Calculated properties

Q: What does r2SCAN give for O migration by the interstitial mechanism in Ta (Im-3m) (at the highest saddle for diffusion in three dimensions, O next to 4 Ta)?
A: The minimum O-Ta distance is 2.03 Å, the O offset from the nearest ideal Ta position is 1.85 Å and the O jump distance is 1.65 Å.